Computed values

When cinnabar-type HgTe(10-10) (10.4 Å thick layer) is calculated with PBE+D3(BJ) (remark: doubtful: it includes the strain energy of another functional's geometry), the specific surface energy is 0.5 J/m^2.

We ran rigid-ion Morse (force field) on a (100)-oriented surface of magnesium zinc oxide (Mg5ZnO6) [C2/m] (19.0 Å thick layer) and found that its specific surface energy is 1.1 J/m^2.

When gallium aluminum arsenide (Ga2AlAs3) [Cm] (with -1% equibiaxial strain applied parallel to (001)) is calculated with HSEsol, the theoretical largest spacing between adjacent energy levels near the Fermi level is 1.871 eV and the theoretical gap between the highest occupied and lowest unoccupied levels is 1.871 eV.

We ran DFT-LDA on ordered ZnSe0.5Te0.5(11-20) [P3m1] (8.4 Å thick layer) (remark: doubtful: it includes the strain energy of another functional's geometry) and found that its specific surface energy is 0.4 J/m^2.

When a neutral P vacancy in CuAu-ordered Ga2PAs [P-4m2] (32-atom cell, from the pure elements) is calculated with PET-OMat-S (machine-learned potential), the formation energy E_f is 3.1 eV.

When FeB-type MnB [Pnma] is calculated with revPBE, the magnetic moment is 0.9 μB/atom. Measurements on MnB (Pnma) find a saturation moment per atom of 0.96 μB.

We ran PBEsol+D3(BJ) on an Ag_Si center (site 2 of 2) in ordered Sn0.25Si0.75O2 [Cmmm] (substitution level 1/6) (remark: doubtful) and found that its total magnetic moment per cell is 0.500 μ_B and its maximum local spin moment is 0.159 μ_B.

When a (001)-oriented surface of hafnium molybdenum silicide (HfMoSi) [Pnma] (8.2 Å thick layer) is calculated with DFT (PBE), the density of states within about 0.2 eV of the Fermi energy is 0.639 states/eV per atom.

When hexagonal GaP(11-20) (7.8 Å thick layer) is calculated with DFT (PBEsol), the specific surface energy is 0.8 J/m^2. Measurements on GaP (zinc-blende, F-43m) find a surface energy of 1.9 J/m² ((110) face).

When an Ag_Pb center (site 2 of 2) in ordered PbHf0.5Ti0.5O3 [R3m] (12.5% Ag substitution) is calculated with DFT (PBEsol), the theoretical largest spacing between adjacent energy levels near the Fermi level is 2.178 eV and the theoretical gap between the highest occupied and lowest unoccupied levels is 0.000 eV.

We ran DFT (PBEsol) on the (001) surface of rock-salt LaS [Fm-3m] (11.6 Å film) and found that its workfunction is 2.2 eV. In experiments on LaS (phase not stated), the work function is 3.73 eV (1500 K, thermionic emission).

When the Co-Rh-Ir compound Co2RhIr [Pmm2] is calculated with DFT (PBE), the ΔE_f is 0.0 eV atom⁻¹.